r²SCAN+rVV10 gives CuMgNiSc(110) [F4̄3m, cubic] (film 8.8 angstroms in thickness) a calculated band gap Eg of 0.00 eV.
HSE06 predicts that GaInTe₃(010) [Cc, monoclinic] (film 19.2 angstroms in thickness) has a calculated band gap Eg of 1.64 eV.
HSE06 gives a (010) thin film of As₂SSc₃ (roughly 8 angstroms thick) a calculated band gap Eg of 0.00 eV.
HSE12 predicts that CoFe₄ [P3̄m1, trigonal] has a calculated band gap Eg of 0.00 eV.